Compound  Symmetry  System  Functional  Remark  Result
Ru segregated to the Σ3 (111)[1$\bar{1}$0] symmetric tilt GB in body-centred cubic W  -  substituting for W, 5.75 solute atoms per nm²  LAK + Landauer transport  the same calculation in r2SCAN missed its lab check on pure metals' clean boundaries; may not be converged  solute-induced increase in specific grain boundary resistance 1.33 fΩ m²; specific resistance 3.01 fΩ m²; mean probability of electron backscattering at the interface 68.9 %; ballistic Landauer conductance per unit area 0.2291 ×10¹⁵ S/m²
amorphous InGaO_x (In/Ga = 2/1)  -  Ga atom (bonded to 4 O; 2.69 Å from the defect) at interstitial H (charge +1; as a hydroxyl; nearest metals Ga at 2.4 Å, In at 2.6 Å, Ga at 2.7 Å, In at 2.7 Å and Ga at 2.8 Å)  LAK on r2SCAN geometries  such values missed their lab check; a learned potential made the glass  ⁷¹Ga NMR quadrupolar coupling parameter C_Q -14.1 MHz
first transition state in the wet etching of TiO$_2$ by F⁻(aq), modeled as Ti-O bond breaking in the Ti(OH)$_3$-OTi(OH)$_3$ cluster  -  1 further explicit water, etchant at 1 mol/L, a path on which the metal first binds the new group; at this point: Ti-F forms  B3LYP-D4/C-PCM  -  Ti–O distance to the leaving group 1.826 Å; absolute value of the imaginary frequency 133 cm^-1; incipient Ti–F bond length 2.674 Å; angle of the bond being formed to the leaving-group bond 81 deg
OH-terminated amorphous HfO$_2$ (6.7 OH nm⁻²)  -  N atom (in C4H13HfN2O; bonded to 2 C and Hf) of the adsorbed product of the step O-Hf(NMe2)3* + H2O → O-Hf(NMe2)2(OH)* + HNMe2 (earlier: Hf(NMe2)4 binds at O-H and loses NMe2 as HNMe2), coverage 0.84 per nm²  r2SCAN+rVV10  one small patch, and a learned potential made the glass; the product may have lower forms  N–C bond length 1.45 Å; N–Hf bond length 2.04 Å; Δz above the uppermost heavy atom of the adsorbate-free surface 1.9 Å
interstitial H in amorphous In2O3 (in cells of 150 atoms)  -  mean over samples  HISS + transition-state theory with r2SCAN prefactors  a learned potential made the glass; the activation energy is too high, to judge by measurements on In-Ga-Zn oxides  defect diffusivity at 100 °C in charge state +1, as log10(D in cm²/s) -19.2; defect diffusivity at 200 °C in charge state +1, as log10(D in cm²/s) -15.4; defect diffusivity at 300 °C in charge state +1, as log10(D in cm²/s) -12.9; defect diffusivity at 400 °C in charge state +1, as log10(D in cm²/s) -11.2
amorphous GaZnO_x (Ga/Zn = 1/1)  -  O atom (bonded to 2 Ga and 1 Zn; 4.00 Å from the defect) at interstitial H (charge -1; as H on metal; nearest metals Zn at 1.6 Å, Zn at 1.7 Å, Ga at 3.2 Å, Ga at 3.2 Å and Ga at 3.5 Å)  DFT (r2SCAN)  such values missed their lab check; a learned potential made the glass; usually not the lowest form at this charge; includes a lasting rearrangement of the glass  ¹⁷O quadrupole coupling C_Q (eQV_zz/h) 3.92 MHz; quadrupole asymmetry parameter η 0.57
a-InGaZnO (In:Ga:Zn = 2:1:3)  -  13 non-hydroxyl O atoms (those within 4 Å of the defect) at interstitial H (charge +1; as a hydroxyl; nearest metals Zn at 2.4 Å, Zn at 2.5 Å, In at 2.5 Å, Ga at 2.7 Å and In at 2.7 Å)  DFT (r2SCAN)  not checked against measurements; a learned potential made the glass; includes a lasting rearrangement of the glass; without the cell's charged background, about 0.2 eV higher per unit of positive charge  mean O 1s binding energy shift in the initial-state approximation, relative to the same atoms without the defect 0.06 eV
2H-AlN  -  $\mathrm{Fe_{Al}}$ center, charge +1, spin 2, about C3v symmetry, nucleus: Fe with 4 N at 1.89 to 1.91 Å, part of the defect and with the most spin  r2SCAN on HSE06 geometries  -  Voronoi atomic spin population ρ 3.442 electrons
clean InAs(001)-β2(2×4)  -  reaction Si2H6(g) → SiH3* + SiH3* (dissociative adsorption; SiH3 goes to the In atom and SiH3 to the As atom) at a threefold atom at the trench's edge and the dimer atom that it bears (bare In and bare As), 2.96 nm² cell  r2SCAN+rVV10  not checked against measurements  energy of adsorption before reaction, with negative values for bound states -0.57 eV; E$_{rxn}$ at the most stable site found (product vs. separated reactants) -0.95 eV
the reaction Rh(CH2CHCHCH2)(Cp)* → Rh(cyclo[CCHCHCHCH])(CH2CHCHCH2)* + H* on Rh(211) precovered with 11.2 H per nm²  -  1.78 nm² cell  rev-vdW-DF2  this method missed its lab check on clean surfaces' barriers; it binds differently on the clean surface  change in apparent activation energy relative to the clean surface, both measured from the gas phase 1.01 eV
WSi$_2$  I4/mmm  vacancy-mediated Ga diffusion, on Si's site, paired with a vacancy of Si  DFT (r2SCAN)  this method missed its lab check; may not be converged with the cell's size  activation energy of diffusion at a fixed vacancy concentration 0.88 eV
a-InGaZnO (In:Ga:Zn = 5:1:3)  -  O atom (neighbours Zn at 1.99 Å (which has 4 O), In at 2.21 Å (5 O), In at 2.26 Å (6 O), In at 2.35 Å (6 O)), defect-free, quenched sample 6, 1 eV broadening, energy scale calibrated to ZnO's measured peak  LAK with a full core hole on r2SCAN geometries  not checked against measurements; a learned potential made the glass  cross section at the 1st of 3 maxima in the O K-edge NEXAFS spectrum 1.07 Mb; absolute height of the 2nd of 3 peaks in the oxygen K-edge absorption spectrum 0.73 Mb; absolute height of the 3rd of 3 oxygen K-edge absorption peaks 0.37 Mb
wurtzite GaN  -  ($\mathrm{H_{i}}$–$\mathrm{P_{N}}$) defect complex, net spin 1 μB at charge 0 and 0 μB at charge -1, in a metastable form at charge 0  DFT (r2SCAN)  one charge is never the lowest (negative U); such energies were too low in their lab check  vertical PL energy, conduction band electron captured by the defect at q = 0 0.38 eV; vertical photoionisation energy for electron release from charge state -1 1.62 eV; vertical photoluminescence energy for hole capture at charge -1 0.74 eV; vertical optical transition energy for hole ionization at q = 0 1.98 eV
rutile MgF$_2$  -  $\mathrm{Se_{F}}$ center  hybrid DFT (HSE06)  -  r$_{min}$(Se–F), charge state q = +5 1.77 Å; Se off-site displacement, q = +5 1.71 Å; r$_{min}$(Se–F), charge state q = +4 1.78 Å; Se off-site displacement, q = +4 1.69 Å; r$_{min}$(Se–F), charge state q = +3 1.82 Å; Se off-site displacement, q = +3 1.75 Å
product complex of the gas-phase reaction Hf(CH3O)(MeCp)2(CH3) + HOSiH2OSiH2OH → Hf(OSiH2OSiH2OH)(CH3O)(MeCp)(CH3) + MeCpH  -  singlet; path: direct proton transfer from the second OH; second reactant: a molecular model of a pair of neighbouring silanols; surface modeled: silica; MeCpH: 1-methylcyclopentadiene  ωB97X-D3(BJ)  -  separation of the hafnium and oxygen atoms between which the reaction forms a bond 2.01 Å; bond order (Mayer) of the Hf–O bond formed on going from reactants to products 0.85; separation of the hydrogen and carbon atoms between which the reaction forms a bond 1.10 Å; bond order (Mayer) of the H–C bond formed on going from reactants to products 0.90; separation of the hydrogen and oxygen atoms between which the reaction forms a bond 0.98 Å; bond order (Mayer) of the H–O bond formed on going from reactants to products 0.84
alpha-Al$_2$O$_3$  -  $\mathrm{Si_{Al}}$ center, net spin 1 μB at charge -2 and 0 μB at charge -3  DD-r2SCAN  such values missed their lab check  vertical photoionisation energy for electron release from charge state -3 3.90 eV; vertical photoluminescence energy for hole capture at charge -3 6.25 eV
otherwise clean Si(001)-(2×1) surface  -  reaction Si2H5* → SiH(SiH3)* + H* (decomposition of an adsorbed fragment; the group's H moves to a surface Si atom that is two bonds from its site, and its Si atom bonds to a surface Si atom that is two bonds from its site) at the two atoms of one dimer (Si-Si2H5 and Si-H), 2.36 nm² cell  transition-state theory on HSE06-D3(BJ)//r2SCAN+rVV10  r2SCAN+rVV10 missed its lab check on barriers; a bare dimer is flat rather than buckled in some state; a lower path may exist; its electronic state is in doubt; other bonds change too; the reference surface relaxed to a lower form  lg(k/s⁻¹) at 400 °C 5.0; lg(k/s⁻¹) at 600 °C 7.1; lg(k/s⁻¹) at 800 °C 8.4
Ni3Si  Pm-3m  interstitial Cu  DFT (r2SCAN)  not checked against measurements; it pushes an atom of Ni off its site  E$_{sol}$(Cu) vs. bulk Cu 4.06 eV
gaseous CrCp(CO)(NO)⁻  -  anion of: carbonyl(cyclopentadienyl)(nitrosyl)chromium  ωB97M-V//ωB97X-D3(BJ)  spin-contaminated  spin degeneracy of the electronic ground state 2
monolayer SiGeSeTe adopting the SnS structure, with Si and Te located above Ge and Se  -  in a form with the polar displacement along the diagonal, on its own relaxed lattice  r2SCAN+rVV10  not checked against measurements; the gap closes away from the polar form, so it's sensitive to the k-mesh  E − E$_{polar}$ 47.43 meV per 4-atom cell
reaction Ru(C6H6)(chd)* → Ru(cyclo[CH2CHCHCHCHCH])(C6H6)* + H* on Al-terminated RuAl(100) precovered with 16.1 H per nm²  -  1.61 nm² cell, chd: 1,3-cyclohexadiene  RPBE//rev-vdW-DF2  any barrier to entering the layer is left out; DFT didn't follow the whole path  transition-state level on the energy profile, with the gas-phase reactant as zero 2.08 eV
reaction Mo((CH3)3CNH)((CH3)3CN)N* + H* → Mo((CH3)3CN)N* + (CH3)3CNH2* on Mo/N-terminated β-Mo2N(001)  -  -  RPBE//rev-vdW-DF2  this method puts whole depositions too far uphill; the program warned about an electronic state  ΔE$_r$ (each adsorbed species calculated separately) 0.58 eV
magnesium interstitial in amorphous Zn$_2$SiO$_4$  -  Fermi level at mid-gap  DFT (r2SCAN)  not checked against measurements; a learned potential made the glass  most stable charge state 2 e
Ge-doped InAlP$_2$ (P-4m2, 1.4×10²¹ cm⁻³, 12.5% of Al sites substituted)  -  ordered alloy, periodic array of neutral dopants, at the undoped r2SCAN lattice, no spin-orbit coupling  TASK on r2SCAN geometries  not checked against measurements; one dopant per cell can't show mixed charge states  number of free charge carriers in the host bands per impurity atom 0.00
cubic GaAs  -  ($\mathrm{C_{As}}$–$\mathrm{As_{Ga}}$) defect complex, charge +1, C3v symmetry, local vibrational mode: the 2nd highest of 2, mainly a stretch of As-C  RPBE at r2SCAN's lattice  -  harmonic frequency calculated in the 64-atom host supercell with one k-point 493 cm^-1
ordered Mg$_{0.25}$Zn$_{0.75}$Se  P$\bar{4}$3m  $\mathrm{Mo_{Zn}}$ center, an ordered alloy  r2SCAN with HSE06 band edges  less sure for a partly filled d or f shell; the host's gap may be too narrow  (2+/+) charge transition level above the VBM 1.01 eV; (2+/+) charge transition level below the CBM 1.63 eV; (+/-) charge transition level above the VBM 2.11 eV; (+/-) charge transition level below the CBM 0.53 eV
amorphous InZnO_x (In/Zn = 1/1)  -  O atom (bonded to 2 In and 2 Zn; 3.49 Å from the defect) at an O vacancy (charge 0; the missing O was bonded to 1 In and 3 Zn; nearest metals In at 1.5 Å, Zn at 1.9 Å, Zn at 2.2 Å, Zn at 2.9 Å and Zn at 3.3 Å)  HSE06 on r2SCAN geometries  such values missed their lab check; a learned potential made the glass  ¹⁷O quadrupole coupling C_Q (eQV_zz/h) -3.76 MHz
Zn4SeS3  P-43m  C on Se's site, an ordered alloy  r2SCAN with HSE06 band edges  a further charge may be stable  lowest stable charge state -2 e
product complex of the gas-phase ligand exchange Ru(CH2CHCH2)2(cod) + SiH2Cl2 → Ru(CH2CHCH2)(cod)Cl + SiH2ClCH2CHCH2  -  singlet; cod: 1,5-cyclooctadiene  ωB97X-D3(BJ)  -  Ru-C internuclear distance for the bond broken in going from reactants to products 2.35 Å; Ru-C Mayer bond order (bond broken by the reaction) 0.89; Si-Cl internuclear distance for the bond broken in going from reactants to products 4.76 Å; Si-Cl Mayer bond order (bond broken by the reaction) 0.00; separation of the ruthenium and chlorine atoms between which the reaction forms a bond 2.43 Å; bond order (Mayer) of the Ru–Cl bond formed on going from reactants to products 0.82
atomic Al adsorbed on Al/Co-terminated CoAl(110) precovered with 7.7 Al(CH3) per nm²  -  0.91 nm² cell  r2SCAN+rVV10//rev-vdW-DF2  the same calculation in rev-vdW-DF2 missed its lab check on clean surfaces; the slab's lower magnetic state isn't used  formation energy with respect to Al(s) 0.29 eV; weakening of adsorption relative to the clean surface (positive if weaker) 0.83 eV
the aqueous cleavage of the Si-N bond of Si(NH2)F2-N(SiH3)2 (a cluster model of silicon nitride) by H2PO4⁻  -  3 further explicit waters, etchant at 1 mol/L, associative path  ωB97M-V/SMD//B3LYP-D4  this method missed its lab check; rough, as its top isn't a saddle; ωB97M-V's Si-N barriers are far below those from measured etch rates  electronic part (gas phase) of the Gibbs activation barrier at 25 °C -89.6 kJ/mol; solvation contribution to the Gibbs free energy of activation (implicit solvent, 25 °C) 59.3 kJ/mol; ΔZPVE term in ΔG‡ (25 °C) 6.5 kJ/mol; thermal correction to ΔH‡ at 25 °C (ZPE not included) 0.2 kJ/mol; entropy correction (-TΔS) to the Gibbs activation energy at 25 °C 53.7 kJ/mol
amorphous SiO2 with 4.1 Si-CH3 per nm²  -  etch step (*O)2Si(CH3)2 + HF(g) + NH3(g) → (*O)SiF(CH3)2 + *OH + NH3(g) (HF breaking the Si-O back bond, with NH3 as the proton's relay), at the Si that starts bonded to O at 1.64, O at 1.65, C at 1.84 and C at 1.85 Å, whose 1.64 Å bond breaks, 1.45 nm² cell  HSE06-D3(BJ)//r2SCAN+rVV10 with a ωB97M-V cluster correction  not checked against measurements; one patch of a glass that a learned potential made; one site of one small amorphous model  combined adsorption energy E$_{ads}$ of both molecules in the pre-reaction complex (negative if favourable) -1.13 eV